DFT results

compound	space group	system	functional	remark	result
Ge31Si	No. 156	carriers: holes	hybrid DFT (HSE06)	-	mh* in the lightest direction (HSE06) 0.37 m0; largest principal hole effective mass (HSE06) 0.44 m0; assured m*_DOS,h (HSE06) 0.43 m0; valence-band Nv*K* at the HSE06 level 1.2; assured HSE06 complexity factor for holes 1.2; HSE06 minimum direct VB1–VB2 splitting near the VBM 0.00 eV
Ca2Cu3O4Cl2	No. 139	carriers: holes	hybrid DFT (HSE06)	without spin-orbit coupling	mh* in the lightest direction (HSE06) 0.72 m0; hole density-of-states effective mass (HSE06) 1.85 m0; assured m*_DOS,h (HSE06) 1.85 m0; valence-band Nv*K* at the HSE06 level 2.2; assured HSE06 complexity factor for holes 2.2; HSE06 minimum direct VB1–VB2 splitting near the VBM 1.02 eV
WMoS8	P1	carriers: holes	hybrid DFT (HSE06)	-	mh* in the lightest direction (HSE06) 0.35 m0; assured m*_DOS,h (HSE06) 0.68 m0; valence-band Nv*K* at the HSE06 level 1.3; assured HSE06 complexity factor for holes 1.3; HSE06 minimum direct VB1–VB2 splitting near the VBM 0.12 eV
K6Mg3H4F8	No. 119	carriers: holes	hybrid DFT (HSE06)	-	mh* in the lightest direction (HSE06) 0.87 m0; assured m*_DOS,h (HSE06) 1.51 m0; valence-band Nv*K* at the HSE06 level 1.2; assured HSE06 complexity factor for holes 1.2; HSE06 minimum direct VB1–VB2 splitting near the VBM 1.89 eV
Cs2SnI6 double perovskite	-	carriers: holes	hybrid DFT (HSE06)	-	mh* in the lightest direction (HSE06) 0.92 m0; largest principal hole effective mass (HSE06) 0.92 m0; hole density-of-states effective mass (HSE06) 1.32 m0; assured m*_DOS,h (HSE06) 1.32 m0; valence-band Nv*K* at the HSE06 level 1.7; assured HSE06 complexity factor for holes 1.7
ScAlCO	P3m1	carriers: holes	hybrid DFT (HSE06)	-	mh* in the lightest direction (HSE06) 0.57 m0; largest principal hole effective mass (HSE06) 3.87 m0; assured m*_DOS,h (HSE06) 1.57 m0; valence-band Nv*K* at the HSE06 level 2.7; assured HSE06 complexity factor for holes 2.7; HSE06 minimum direct VB1–VB2 splitting near the VBM 0.01 eV
Sr6PbFe4O10Cl6	No. 115	carriers: holes	hybrid DFT (HSE06)	without spin-orbit coupling	mh* in the lightest direction (HSE06) 0.33 m0; assured m*_DOS,h (HSE06) 0.88 m0; valence-band Nv*K* at the HSE06 level 2.4; assured HSE06 complexity factor for holes 2.4; HSE06 minimum direct VB1–VB2 splitting near the VBM 0.98 eV
ZnSi4C4	No. 164	carriers: holes	hybrid DFT (HSE06)	-	mh* in the lightest direction (HSE06) 0.15 m0; largest principal hole effective mass (HSE06) 3.46 m0; assured m*_DOS,h (HSE06) 2.31 m0; valence-band Nv*K* at the HSE06 level 13.0; assured HSE06 complexity factor for holes 13.0; HSE06 minimum direct VB1–VB2 splitting near the VBM 0.81 eV
IrSiSe	P21/c	carriers: holes	hybrid DFT (HSE06)	-	mh* in the lightest direction (HSE06) 0.32 m0; largest principal hole effective mass (HSE06) 1.81 m0; assured m*_DOS,h (HSE06) 0.73 m0; valence-band Nv*K* at the HSE06 level 1.8; assured HSE06 complexity factor for holes 1.8; HSE06 minimum direct VB1–VB2 splitting near the VBM 0.05 eV
ZnIn2GeN4	No. 82	carriers: holes	hybrid DFT (HSE06)	-	mh* in the lightest direction (HSE06) 0.94 m0; largest principal hole effective mass (HSE06) 0.94 m0; assured m*_DOS,h (HSE06) 1.77 m0; valence-band Nv*K* at the HSE06 level 2.6; assured HSE06 complexity factor for holes 2.6; HSE06 minimum direct VB1–VB2 splitting near the VBM 0.01 eV
InSn2Br5	I4/mcm	carriers: holes	hybrid DFT (HSE06)	-	mh* in the lightest direction (HSE06) 0.94 m0; largest principal hole effective mass (HSE06) 1.30 m0; hole density-of-states effective mass (HSE06) 4.18 m0; assured m*_DOS,h (HSE06) 2.51 m0; valence-band Nv*K* at the HSE06 level 8.1; assured HSE06 complexity factor for holes 3.7
Si10C9	No. 21	carriers: holes	hybrid DFT (HSE06)	-	mh* in the lightest direction (HSE06) 0.30 m0; assured m*_DOS,h (HSE06) 1.45 m0; valence-band Nv*K* at the HSE06 level 2.4; assured HSE06 complexity factor for holes 2.4; HSE06 minimum direct VB1–VB2 splitting near the VBM 1.09 eV
ZnIn2SnN4	Pmn21	carriers: holes	hybrid DFT (HSE06)	-	mh* in the lightest direction (HSE06) 1.22 m0; largest principal hole effective mass (HSE06) 1.78 m0; hole density-of-states effective mass (HSE06) 1.72 m0; assured m*_DOS,h (HSE06) 1.72 m0; valence-band Nv*K* at the HSE06 level 1.2; assured HSE06 complexity factor for holes 1.2
PbIn2O4	No. 62	carriers: holes	hybrid DFT (HSE06)	-	mh* in the lightest direction (HSE06) 0.77 m0; largest principal hole effective mass (HSE06) 3.20 m0; assured m*_DOS,h (HSE06) 2.57 m0; valence-band Nv*K* at the HSE06 level 2.7; assured HSE06 complexity factor for holes 2.7; HSE06 minimum direct VB1–VB2 splitting near the VBM 0.01 eV
W2As4Te3Se	No. 6	carriers: holes	hybrid DFT (HSE06)	-	mh* in the lightest direction (HSE06) 0.76 m0; largest principal hole effective mass (HSE06) 0.87 m0; assured m*_DOS,h (HSE06) 0.78 m0; valence-band Nv*K* at the HSE06 level 1.0; assured HSE06 complexity factor for holes 1.0; HSE06 minimum direct VB1–VB2 splitting near the VBM 0.65 eV
Ac2Sn2O7	No. 227	carriers: holes	hybrid DFT (HSE06)	-	mh* in the lightest direction (HSE06) 1.28 m0; largest principal hole effective mass (HSE06) 1.28 m0; assured m*_DOS,h (HSE06) 1.11 m0; valence-band Nv*K* at the HSE06 level 0.8; assured HSE06 complexity factor for holes 0.8; HSE06 minimum direct VB1–VB2 splitting near the VBM 0.06 eV